Calculated properties

formula	symmetry	system	method	remark	isotropic component of the aluminum-27 hyperfine interaction [MHz]	²⁷Al dipolar hyperfine coupling b (A∥ = a_iso + 2b) [MHz]
wurtzite AlN	P63mc	Sc on Al's site next to Ti on Al's site, charge 0, spin 1/2, about Cs symmetry, nucleus: Al with 4 N at 1.87 to 1.89 Å, 3.23 Å from the atom with the most spin, mean of 2 alike	DD-PBE0 on HSE06 geometries	the isotropic part lacks core polarization	3.62	0.57
α-Al2O3	-	C-Ge pair (C_Al–Ge_Al), charge +1, spin 1/2, about C3 symmetry, nucleus: Al with 6 O at 1.88 to 1.96 Å, 2.75 Å from the atom with the most spin	PBEsol on HSE06 geometries	the isotropic part lacks core polarization	-2.49	1.75